Computed values

With r2SCAN, we obtain for a Ga atom (bonded to 4 O; 2.87 Å from the defect) at an O vacancy holding one H (charge -1; as H on metal; the missing O was bonded to 3 Ga; nearest metals Ga at 1.6 Å, Ga at 1.7 Å, Ga at 2.2 Å, Ga at 3.2 Å and Ga at 3.3 Å) in amorphous ternary oxide containing gallium and zinc in a mole ratio of 5 to 1 (remark: such values missed their lab check; a learned potential made the glass; metals trap two of the electrons) a C_Q(⁷¹Ga) of 22.2 MHz and a quadrupolar asymmetry of 0.40.

Calculations on a Ga atom (neighbours O at 1.81, 1.85, 1.88 and 1.92 Å; nearest metal Ga at 2.99 Å; 1.99 Å from the defect) at an O vacancy (charge +2; the missing O was bonded to 3 Ga; nearest metals Ga at 2.0 Å, Ga at 2.2 Å, Ga at 2.6 Å, Ga at 3.1 Å and Ga at 3.4 Å) in amorphous Ga2O3 with HSE06 on r2SCAN geometries (remark: such values missed their lab check; a learned potential made the glass) yield a C_Q(⁷¹Ga) of 17.9 MHz and a quadrupolar asymmetry of 0.60.

Calculations on a Ga atom (bonded to 4 O; 2.23 Å from the defect) at interstitial H (charge -1; as a hydroxyl; nearest metals Ga at 2.2 Å, Ga at 2.2 Å, Zn at 2.4 Å, Ga at 2.9 Å and Ga at 3.1 Å) in amorphous ternary oxide containing gallium and zinc in a mole ratio of 2 to 1 with HSE06 on r2SCAN geometries (remark: such values missed their lab check; a learned potential made the glass; metals trap two of the electrons) yield a C_Q(⁷¹Ga) of 16.0 MHz.

Calculations on a Ga atom (bonded to 4 O; 3.67 Å from the defect) at an O vacancy (charge 0; the missing O was bonded to 1 In and 2 Ga; nearest metals In at 1.8 Å, Ga at 1.8 Å, Ga at 3.0 Å, Ga at 3.1 Å and Ga at 3.5 Å) in amorphous ternary oxide containing indium and gallium in a mole ratio of 1 to 5 with HSE06 on r2SCAN geometries (remark: such values missed their lab check; a learned potential made the glass; the sign means little, as η is near 1) yield a C_Q(⁷¹Ga) of 19.9 MHz.

With r2SCAN, we obtain for a Ga atom (bonded to 4 O; 3.90 Å from the defect) (the higher in coupling of 2 such) at an O vacancy (charge 0; the missing O was bonded to 1 In and 2 Ga; nearest metals Ga at 1.7 Å, Ga at 1.8 Å, In at 2.6 Å, In at 3.2 Å and Zn at 3.5 Å) in amorphous In-Ga-Zn oxide (In:Ga:Zn = 2:3:1) (remark: such values missed their lab check; a learned potential made the glass) a C_Q(⁷¹Ga) of 13.4 MHz and a quadrupolar asymmetry of 0.58.

Calculations on a Ga atom (bonded to 5 O at 1.86 to 2.02 Å) in amorphous ternary oxide containing indium and gallium in a mole ratio of 1 to 2 (no defects, quench #3) with LAK on r2SCAN geometries (remark: such values missed their lab check; a learned potential made the glass) yield a C_Q(⁷¹Ga) of 26.5 MHz.

With HSE06 on r2SCAN geometries, we obtain for a Ga atom (bonded to 5 O; 3.49 Å from the defect) at interstitial H (charge -1; as H on metal; nearest metals Zn at 1.6 Å, Zn at 2.2 Å, Zn at 2.4 Å, Zn at 2.8 Å and Ga at 2.8 Å) in amorphous ternary oxide containing gallium and zinc in a mole ratio of 1 to 1 (remark: such values missed their lab check; a learned potential made the glass; usually not the lowest form at this charge; includes a lasting rearrangement of the glass) a C_Q(⁷¹Ga) of 14.4 MHz.

Calculations on a Ga atom (bonded to 4 O; 2.90 Å from the defect) at an O vacancy with one H 2.7 Å away (charge -1; as H on metal; the missing O was bonded to 1 In, 1 Ga and 1 Zn; the metals nearest to the vacant site are In at 1.3 Å, Ga at 1.6 Å, Zn at 2.7 Å, In at 3.1 Å and Ga at 3.4 Å) in amorphous InGaZnO$_4$ generated with a cooling rate of 270 K/ps with r2SCAN (remark: such values missed their lab check; a learned potential made the glass; metals trap two of the electrons, and in HSE06 such forms are almost never as stable as charge +1; the sign means little, as η is near 1) yield a C_Q(⁷¹Ga) of -19.7 MHz and a quadrupolar asymmetry of 0.94.